Within r2SCAN, La2Pd9Y (space group P4/mmm) is found to have a L* (CIELAB colour) of 76, an a* of 1, a b* (CIELAB color) of -3 and a chroma C* of 3.
Within r2SCAN, Pt12Sn3Zn (space group P4/mmm) is found to have a reflectivity (450 nm) of 61 %, a reflectivity (550 nm) of 63 %, a reflectivity (633 nm) of 63 % and a reflectivity (650 nm) of 63 %.
Cu2GeSeTe2 (space group Cmc2_1) was studied in r2SCAN+rVV10, where its V_zz(Cu) equals 1.57 ×10²¹ V/m², its Cu-site field-gradient asymmetry parameter equals 0.19, its abs(C_Q) for Cu equals 8.37 MHz, its frequency of the uppermost Cu NQR line equals 4.21 MHz, its V_zz(Ge) equals -7.77 ×10²¹ V/m² and its Ge-site field-gradient asymmetry parameter equals 0.74.
Within r2SCAN+rVV10, Br8KScSn2 (space group P2/m) is found to have a d_NN(Sc–Br) of 2.66 Å, a d_NN(Sn–Br) of 2.87 Å and a d_NN(K–Br) of 3.13 Å.
CaN6Y2Zr3 (space group C2/m) was studied in r2SCAN, where its worst-axis ρ_0λ equals 17.4 ×10⁻¹⁶ Ω m².
GaIr4Sn3Y2 (space group P-4m2) was studied in r2SCAN, where its worst-axis ρ_0λ equals 22.7 ×10⁻¹⁶ Ω m².
Within HSE06, F3Ni (space group C2/m) is found to have a calculated band-gap energy of 3.05 eV.
AgAuSi2Y (space group I-4m2) was studied in r2SCAN, where its electronic density of states at the Fermi level N(E_F) equals 0.20 per eV per atom.
Within r2SCAN, KNaO4S (space group P3m1) is found to have a m_h* (ab plane) of 7.1 m_e and a m_h* along c of 6.7 m_e.
Within r2SCAN, Hf6FeIn2 (space group P-62m) is found to have a mean Bader atomic volume of hafnium of 18.5 Å³, a mean Bader atomic volume of iron of 21.1 Å³ and a mean Bader atomic volume of indium of 27.7 Å³.
Within r2SCAN, Cu6GaSi (space group P-6m2) is found to have an electronic density of states at the Fermi level N(E_F) of 0.30 per eV per atom.
Within r2SCAN, NiPdZr4 (space group Cmmm) is found to have an electronic density of states at the Fermi level N(E_F) of 0.69 per eV per atom.